compound  system  theory  result
ReHfS₂Se₂  freestanding sheet  PBEsol  mean distance to the nearest neighbour 2.450 Å; height between the outermost atoms 3.306 Å; lattice constant a 3.318 Å; lattice constant b 5.824 Å; mean distance from the Hf site to its 6 nearest neighbours 2.569 Å
SnVSe₃S  freestanding sheet, biaxial strain ε∥ = +1.6%  PBEsol  mean distance to the nearest neighbour 2.457 Å; height between the outermost atoms 3.031 Å; shortest distance from S to its first shell of neighbours 2.263 Å; longest distance from S to its first shell of neighbours 2.263 Å